First-principles data

1. Ga3Al2P3Sb2 (Imm2): PET-OMat-S (machine-learned potential) VRH shear modulus G 37.86 GPa, modulus of elasticity (Hill average) 94.29 GPa, VRH Poisson's ratio 0.245, estimated Vickers hardness (empirical correlation) 5.717 GPa, longitudinal acoustic velocity (polycrystalline average) 5.212 km/s, speed of sound (shear waves, polycrystal) 3.028 km/s
2. 3R-niobium(IV) selenide, -1.5% uniaxial strain along [11-20]: HSE06+D3(BJ) lowest Γ-point phonon frequency excluding acoustic modes (imaginary reported as negative) 146.4 1/cm